TPSS gives rhombohedral La2SnBr2 in R-3m (in the La2SnI2 lattice) a computed E_g^dir of 0.560 eV.

GFN1-xTB (tight binding) predicts that Pd6Cd in R-3 has a volume per atom of 16.3 Å³/atom.